DFT results

Ba2AuAs in Fm-3m / r²SCAN+rVV10 / closest Ba–As contact distance 3.43 Å / closest Ba–Au contact distance 3.43 Å
BaTe2 (barium telluride) in I4/mcm, for T = 300 K / r²SCAN+rVV10 / lattice thermal conductivity 1.6 W/(m K) / isotope-pure lattice thermal conductivity (LTC) 1.6 W/(m K) / κ_lat (grain size 100 nm) 1.3 W/(m K) / lattice thermal diffusivity 1.5 mm²/s / heat capacity at constant volume (Cv) 1.05 MJ/(m³ K) / heat-capacity-weighted anharmonic phonon linewidth as a percentage of frequency 2.6